Computed values

- ordered AlSb<sub>0.5</sub>As<sub>0.5</sub> (R3m): PET-OMat-S (machine-learned potential) (remark: without LO-TO splitting) highest Γ-point phonon frequency 349 cm^-1
- Cu3Pt (Imm2): DFT (LDA) density of states within about 0.2 eV of the Fermi energy 0.404 states/eV per atom, average Fermi velocity 6.218 10⁵ m/s